Simulation summary

Crystal & Space group & Method & Remark & E$_{form}$ [eV atom⁻¹] \\
\hline
NbAu4Ag & P4/mmm & r2SCAN+SOC & doubtful: it includes the strain energy of another functional's geometry & -0.12 \\